DFT results

AgCu5Sn2 (Pmm2) ((001) in-plane biaxial strain of +1.6%) was studied in PET-OMAD-S (machine-learned potential), where its total energy per atom referenced to zero strain equals 2.777 meV per atom and its ⟨σ∥⟩ (tension positive) equals 1.960 GPa.
Within DFT-PBEsol, ordered YIn0.5Ga0.5O3 (R3) ([1-100]–[0001] shear strain: +1.5%) is found to have a total energy per atom referenced to zero strain of 0.608 meV per atom and a τ_shear of 0.926 GPa.
Within PET-MAD-S 1.6 (machine-learned potential), GeSi2 (P-3m1) (uniaxial strain ∥ [1-100]: -1.2%) is found to have a total energy per atom referenced to zero strain of 1.206 meV per atom and a uniaxial stress (+ tensile, − compressive) of -1.573 GPa.
GaAlO3 (P2_1) (uniaxial strain ∥ [100]: +1.5%) was studied in DFT-PBEsol, where its total energy per atom referenced to zero strain equals 0.741 meV per atom and its uniaxial stress (+ tensile, − compressive) equals 1.309 GPa.
Within rigid-ion Morse (force field), Mg5Zn2O7 (R-3m) (uniaxial strain ∥ [11-20]: +4.5%) is found to have a total energy per atom referenced to zero strain of 14.04 meV per atom and a uniaxial stress (+ tensile, − compressive) of 10.28 GPa.
Within SevenNet-0 (machine-learned potential), Ni2AlAs (Pmc2_1) ((100) in-plane biaxial strain of +3%) is found to have a total energy per atom referenced to zero strain of 5.501 meV per atom and a ⟨σ∥⟩ (tension positive) of 2.047 GPa.
CuZr (Cm) (+2% biaxial strain parallel to (010), zero out-of-plane strain) was studied in EAM (force field) (remark: doubtful: it relaxed to a cell whose proportions differ from the given one's by over 8%), where its total energy per atom referenced to zero strain equals 9.941 meV per atom and its ⟨σ∥⟩ (tension positive) equals 4.300 GPa.
ordered FeSe0.5Te0.5 (P-6m2) (uniaxial strain ∥ [1-100]: +1.5%) was studied in SevenNet-l3i5 (machine-learned potential), where its total energy per atom referenced to zero strain equals 1.243 meV per atom and its uniaxial stress (+ tensile, − compressive) equals 1.577 GPa.
Pb3Sn3S5Se (Cm) ((001) in-plane biaxial strain of -4.5%) was studied in DFT (LDA) (remark: doubtful: the cells may differ in a second way, such as a distortion that only some of them made, so their differences needn't come from the stated change), where its total energy per atom referenced to zero strain equals 29.30 meV per atom.
Within PET-MAD-S 1.6+D3(BJ) (machine-learned potential), ordered W0.5Mo0.5Se2 (P-6m2) ((0001) in-plane biaxial strain of +1.5%) is found to have a total energy per atom referenced to zero strain of 5.823 meV per atom and a ⟨σ∥⟩ (tension positive) of 2.916 GPa.
Within PET-OMat-S (machine-learned potential), TaZn2 (Fd-3m) (uniaxial strain ∥ [111]: -0.5%) is found to have a total energy per atom referenced to zero strain of 0.239 meV per atom and a uniaxial stress (+ tensile, − compressive) of -1.053 GPa.
Within PET-OMAD-S (machine-learned potential), GeSi2O6 (C2) ((001) in-plane biaxial strain of -2.4%) is found to have a total energy per atom referenced to zero strain of 3.641 meV per atom and a ⟨σ∥⟩ (tension positive) of -1.915 GPa.
Within PET-OMAD-S (machine-learned potential), Hf5CN4 (R-3m) ((0001) in-plane biaxial strain of -2.4%) is found to have a total energy per atom referenced to zero strain of 19.62 meV per atom and a ⟨σ∥⟩ (tension positive) of -11.32 GPa.
Ga2SiO5 (Pnnm) (+1% biaxial strain in the (010) plane) was studied in DFT-PBE, where its total energy per atom referenced to zero strain equals 1.584 meV per atom and its ⟨σ∥⟩ (tension positive) equals 2.238 GPa.
Within DFT (LDA), Pb3S2Te (I4/mmm) (uniaxial strain ∥ [001]: -1%) is found to have a total energy per atom referenced to zero strain of 1.341 meV per atom and a uniaxial stress (+ tensile, − compressive) of -1.546 GPa.
delta′-niobium nitride (P6_3/mmc) (uniaxial strain ∥ [0001]: +0.8%) was studied in PET-MAD-S 1.6 (machine-learned potential), where its total energy per atom referenced to zero strain equals 1.166 meV per atom and its uniaxial stress (+ tensile, − compressive) equals 4.515 GPa.